DD-PBE0 on HSE06 geometries predicts that Be on Si's site next to Ga on Si's site in 4H-SiC (space group P63mc) (4H polytype, charge 0, spin 1/2, on the hexagonal site of Si and the hexagonal site of Si, about C1 symmetry, nucleus: Si with 4 C at 1.85 to 1.91 Å, 1.85 Å from the atom with the most spin) (remark: not fully relaxed; probably depends on the cell's size; the isotropic part lacks core polarization) has a ²⁹Si isotropic hyperfine coupling constant of 11.1 MHz and a ²⁹Si anisotropic hyperfine parameter b (with A∥ = a + 2b) of -0.73 MHz.
r²SCAN on HSE06 geometries predicts that Ga on Si's site next to S on Si's site in diamond cubic Si (space group Fd-3m) (charge 0, spin 1/2, about C3v symmetry, nucleus: Si with 3 Si at 2.35 Å and 1 S at 2.39 Å, with the most spin, mean of 3 alike) (remark: probably depends on the cell's size; the isotropic part lacks core polarization) has a ²⁹Si isotropic hyperfine coupling constant of -40.1 MHz and a ²⁹Si anisotropic hyperfine parameter b (with A∥ = a + 2b) of -11.3 MHz.